Calculated properties

crystal  space group  system  method  calculated bandgap energy [eV]
Ga2Ta3N (001) surface  P4132  d_slab = 5.2 Å  PBEsol  0.00
Sn3Ge3SeS3Te2  Cm  -  HSE06  0.33
AuAgIn  I4mm  (110) surface, 9.0 Å film  HISS  0.00
In4Ni2Mg (10-11) surface  R-3m  d_slab = 11.1 Å  HSE06  0.00